First-principles data

With optB88-vdW//rev-vdW-DF2, we obtain for the reaction IrCp(CO)2(g) + 29/2 O3(g) → Ir(s) + 7 CO2(g) + 29/2 O2(g) + 5/2 H2O(g) (remark: this method missed its lab check, putting depositions too far uphill) an electronic reaction energy of -51.38 eV, a reaction free energy with each gas at 1 bar (200 °C) of -56.71 eV, a reaction free energy with each gas at 1 bar (300 °C) of -57.89 eV and a reaction free energy with each gas at 1 bar (400 °C) of -59.04 eV.

With rev-vdW-DF2, we obtain for the reaction Ti(N(CH3)2)3Cp(g) + 2 SiH4(g) → TiSi2(s) + C2H4(g) + 3 HCN(g) + 6 CH4(g) (remark: this method missed its lab check, putting depositions too far uphill) an electronic reaction energy of 0.54 eV, a reaction free energy with each gas at 1 bar (200 °C) of -4.41 eV, a reaction free energy with each gas at 1 bar (300 °C) of -5.43 eV and a reaction free energy with each gas at 1 bar (400 °C) of -6.43 eV.

With r2SCAN+rVV10//rev-vdW-DF2, we obtain for the reaction Ru(EtCp)2(g) + Al(C2H5)3(g) → RuAl(s) + 7/2 CH3CCH(g) + 19/4 C2H4(g) (remark: this method missed its lab check, putting depositions too far uphill) an electronic reaction energy of 8.88 eV, a reaction free energy with each gas at 1 bar (200 °C) of 3.35 eV, a reaction free energy with each gas at 1 bar (300 °C) of 2.31 eV and a reaction free energy with each gas at 1 bar (400 °C) of 1.29 eV.

With r2SCAN+rVV10//rev-vdW-DF2, we obtain for the reaction 22 TiSi(s) + Ti(C6H6)2(g) → 11 TiSi2(s) + 12 TiC(s) + 6 H2(g) (remark: this method missed its lab check, putting depositions too far uphill) an electronic reaction energy of -7.01 eV, a reaction free energy with each gas at 1 bar (200 °C) of -11.31 eV, a reaction free energy with each gas at 1 bar (300 °C) of -11.89 eV and a reaction free energy with each gas at 1 bar (400 °C) of -12.47 eV.

Calculations on the reaction of 5 Mo(CO)6 with one Si3H8, both gaseous, to give solid Mo5Si3 plus 30 CO and 4 H2 in the gas phase with optB88-vdW//rev-vdW-DF2 (remark: this method missed its lab check, putting depositions too far uphill) yield an electronic reaction energy of 22.12 eV, a reaction free energy with each gas at 1 bar (200 °C) of 1.90 eV, a reaction free energy with each gas at 1 bar (300 °C) of -1.93 eV and a reaction free energy with each gas at 1 bar (400 °C) of -5.72 eV.

Calculations on the reaction MoO2(acac)2(g) + 1/2 CH3OH(g) → Mo(s) + 13/2 CO(g) + 4 CH4(g) (acac: acetylacetonate) with RPBE//rev-vdW-DF2 (remark: this method missed its lab check, putting depositions too far uphill) yield an electronic reaction energy of 4.76 eV, a reaction free energy with each gas at 1 bar (200 °C) of -2.43 eV, a reaction free energy with each gas at 1 bar (300 °C) of -3.77 eV and a reaction free energy with each gas at 1 bar (400 °C) of -5.10 eV.

With optB88-vdW//rev-vdW-DF2, we obtain for the reaction 3 Al(C2H5)3(g) + 1/2 [NiCl2]2(g) → NiAl(s) + 2 Al(C2H5)2Cl(g) + 5/2 C2H4(g) + 5/2 C2H6(g) (remark: this method missed its lab check, putting depositions too far uphill) an electronic reaction energy of -4.08 eV, a reaction free energy with each gas at 1 bar (200 °C) of -6.07 eV, a reaction free energy with each gas at 1 bar (300 °C) of -6.47 eV and a reaction free energy with each gas at 1 bar (400 °C) of -6.85 eV.

With r2SCAN+rVV10//rev-vdW-DF2, we obtain for the reaction Ti(CH3)2Cp2(g) + 1/3 Si3H8(g) → TiSi(s) + 16/7 CpH(g) + 4/3 H2(g) + 4/7 CH4(g) (remark: this method missed its lab check, putting depositions too far uphill) an electronic reaction energy of 0.82 eV, a reaction free energy with each gas at 1 bar (200 °C) of -1.07 eV, a reaction free energy with each gas at 1 bar (300 °C) of -1.43 eV and a reaction free energy with each gas at 1 bar (400 °C) of -1.79 eV.

With r2SCAN+rVV10//rev-vdW-DF2, we obtain for the reaction 3 MoO2Br2(g) + 12 SiH3Cl(g) → MoSi2(s) + 2 MoOBr3(g) + 6 SiCl2(g) + 4 SiO(g) + 18 H2(g) (remark: this method missed its lab check, putting depositions too far uphill) an electronic reaction energy of 15.03 eV, a reaction free energy with each gas at 1 bar (200 °C) of 5.05 eV, a reaction free energy with each gas at 1 bar (300 °C) of 3.19 eV and a reaction free energy with each gas at 1 bar (400 °C) of 1.30 eV.

Calculations on the reaction Cu(acac)2(g) + CH3CH2OH(g) → Cu(s) + 2 Hacac(g) + CH3CHO(g) (Hacac: acetylacetone (enol), acac: acetylacetonate) with RPBE//rev-vdW-DF2 (remark: this method missed its lab check, putting depositions too far uphill) yield an electronic reaction energy of -0.41 eV, a reaction free energy with each gas at 1 bar (200 °C) of -1.36 eV, a reaction free energy with each gas at 1 bar (300 °C) of -1.53 eV and a reaction free energy with each gas at 1 bar (400 °C) of -1.69 eV.

With r2SCAN+rVV10//rev-vdW-DF2, we obtain for the reaction W(CO)6(g) + 2 (CH3)2NNH2(g) → W(s) + 3 CH3NCH2(g) + 3 CO2(g) + HCN(g) (remark: this method missed its lab check, putting depositions too far uphill) an electronic reaction energy of 0.19 eV, a reaction free energy with each gas at 1 bar (200 °C) of -2.74 eV, a reaction free energy with each gas at 1 bar (300 °C) of -3.28 eV and a reaction free energy with each gas at 1 bar (400 °C) of -3.83 eV.

With r2SCAN+rVV10//rev-vdW-DF2, we obtain for the reaction Ru(PhEt)(chd)(g) + 16 H2O(g) → Ru(s) + C6H6(g) + 8 CO2(g) + 22 H2(g) (PhEt: ethylbenzene, chd: 1,3-cyclohexadiene) (remark: this method missed its lab check, putting depositions too far uphill) an electronic reaction energy of 9.20 eV, a reaction free energy with each gas at 1 bar (200 °C) of -2.12 eV, a reaction free energy with each gas at 1 bar (300 °C) of -3.65 eV and a reaction free energy with each gas at 1 bar (400 °C) of -5.25 eV.

Calculations on the reaction NiCp(NO)(g) + 12/5 SiH2Cl2(g) → NiSi(s) + 4/5 CpH(g) + 7/5 SiCl2(g) + CO(g) + 2 HCl(g) + NH3(g) with r2SCAN+rVV10//rev-vdW-DF2 (remark: this method missed its lab check, putting depositions too far uphill) yield an electronic reaction energy of 1.05 eV, a reaction free energy with each gas at 1 bar (200 °C) of -0.87 eV, a reaction free energy with each gas at 1 bar (300 °C) of -1.28 eV and a reaction free energy with each gas at 1 bar (400 °C) of -1.69 eV.

With optB88-vdW//rev-vdW-DF2, we obtain for the reaction Ta(CH3)3Cl2(g) + H2(g) + NH3(g) → TaN(s) + 3 CH4(g) + 2 HCl(g) (remark: this method missed its lab check, putting depositions too far uphill) an electronic reaction energy of -2.50 eV, a reaction free energy with each gas at 1 bar (200 °C) of -3.40 eV, a reaction free energy with each gas at 1 bar (300 °C) of -3.57 eV and a reaction free energy with each gas at 1 bar (400 °C) of -3.74 eV.

With optB88-vdW//rev-vdW-DF2, we obtain for the reaction Pt(acac)2(g) + 6 HCOOH(g) → Pt(s) + 16 CO(g) + 13 H2(g) (acac: acetylacetonate) (remark: this method missed its lab check, putting depositions too far uphill) an electronic reaction energy of 18.76 eV, a reaction free energy with each gas at 1 bar (200 °C) of 0.56 eV, a reaction free energy with each gas at 1 bar (300 °C) of -2.51 eV and a reaction free energy with each gas at 1 bar (400 °C) of -5.58 eV.

Calculations on the reaction Ni2Al3(s) + Ni(CH2CHCH2)Cp(g) → 3 NiAl(s) + 11/2 C(s) + 5/2 CH4(g) with optB88-vdW//rev-vdW-DF2 (remark: this method missed its lab check, putting depositions too far uphill) yield an electronic reaction energy of -5.21 eV, a reaction free energy with each gas at 1 bar (200 °C) of -6.00 eV, a reaction free energy with each gas at 1 bar (300 °C) of -6.15 eV and a reaction free energy with each gas at 1 bar (400 °C) of -6.29 eV.